First-principles data

TlI3 (001) (Pnma, #62), 9.6 Å thick layer / HSE12s / E_vac − E_CBM 4.1 eV
Fr4OCl2, film, in (100) orientation,, ~14 Å thick, indexed on the ordered crystal's axes, outermost Fr replaced by Cs / GGA-PBEsol / E_vac − E_CBM 1.8 eV
Cs2SnCl4Br2 (I4/mmm), (100) surface, 7.5 Å film / GGA-PBEsol / E_vac − E_CBM 4.6 eV
In4GaAs4Sb (Cm), (010) surface, 6.5 Å film / r2SCAN+D3(BJ)-ATM / E_vac − E_CBM 4.5 eV
YBiO3 (R-3), (0001) surface, 4.9 Å film / HSE / E_vac − E_CBM 0.9 eV
Zr2Hf2S7Se (Cm, #8), 2D sheet, 1 layer thick / LDA / E_vac − E_CBM 5.5 eV
Na3BrI2 (001) (Immm, #71), 13.3 Å thick layer / GGA-PBEsol / E_vac − E_CBM 2.6 eV
InGaSe3 (C2/m), sheet, 2 layers / r²SCAN / E_vac − E_CBM 5.0 eV
ordered LiBr0.5I0.5 (110) (I-42d, #122), 10.7 Å thick layer / HSE / E_vac − E_CBM 1.8 eV
HgAg2GeSe4 (100) (I-42m, #121), 5.9 Å thick layer / r²SCAN / E_vac − E_CBM 4.5 eV
KNO2 (P21/c), (010) surface, 4.8 Å film / HSEsol / E_vac − E_CBM 1.7 eV
KCs2I3 (10-10) (P-3m1, #164), 13.6 Å thick layer / r2SCAN+D3(BJ)+SOC / E_vac − E_CBM 1.9 eV
ordered Cd0.5Zn0.5O (010) (Cmc21, #36), 12.6 Å thick layer / GGA-PBEsol / E_vac − E_CBM 5.5 eV
GaInNAs (110) (Pmc21, #26), 9.9 Å thick layer / r2SCAN+D4 / E_vac − E_CBM 4.4 eV
BiZnFr (11-20) (P-6m2, #187), 11.7 Å thick layer / r²SCAN / E_vac − E_CBM 2.8 eV
PbCaO3 (001) (Pnma, #62), 5.7 Å thick layer / HISS / E_vac − E_CBM 3.9 eV
Cs2SnCl2I2 (I4/mmm), (100) surface, 8.3 Å film / PBEsol+D3 / E_vac − E_CBM 2.8 eV
InSrN (100) (P4/nmm, #129), 5.8 Å thick layer / r2SCAN+D3(BJ)-ATM / E_vac − E_CBM 3.5 eV
TlF3 (Pnma), (010) surface, 10.6 Å film / r²SCAN / E_vac − E_CBM 7.8 eV
ZnCaSbH (11-20) (R-3m, #166), 10.8 Å thick layer / HISS+SOC / E_vac − E_CBM 3.0 eV
Cs2TiClBr5 (I4mm), (100) surface, 11.2 Å film / LDA / E_vac − E_CBM 5.2 eV
Zn3Cd2S4Se (100) (Imm2, #44), 7.9 Å thick layer / HSE / E_vac − E_CBM 3.6 eV
Nb2Fe2O7 (010) (C2/m, #12), 8.1 Å thick layer / HSEsol (remark: doubtful: this k-mesh is coarse for a metal) / E_vac − E_CBM 3.4 eV
FeAsSe (010) (P21/c, #14), 8.7 Å thick layer / HSE / E_vac − E_CBM 4.4 eV
Pb4MgSe5 (100) (C2/m, #12), 6.1 Å thick layer / vdW-DF-C09 / E_vac − E_CBM 3.5 eV
Al3GaAs3Sb (11-20) (P3m1, #156), 4.1 Å thick layer / LDA / E_vac − E_CBM 3.8 eV
Rb2AgCoCl6 (P-3m1), (10-10) surface, 5.9 Å film / N12-SX / E_vac − E_CBM 3.0 eV
Ba4Bi2O (I4mm), (100) surface, 10.4 Å film / HISS / E_vac − E_CBM 1.8 eV
BiSrLi (100) (Pnma, #62), 16.2 Å thick layer / r2SCAN+D4 / E_vac − E_CBM 3.0 eV
HgCa2Br6 (C2/m, #12), 2D sheet, 3-layer slab / r2SCAN+D3(BJ)-ATM / E_vac − E_CBM 4.9 eV
RhAsTe (Pca21), (010) surface, 12.3 Å film / GGA-PBEsol / E_vac − E_CBM 4.7 eV
wurtzite CdO (11-20) (P63mc, #186), 3.6 Å thick layer / GGA-PBEsol / E_vac − E_CBM 4.8 eV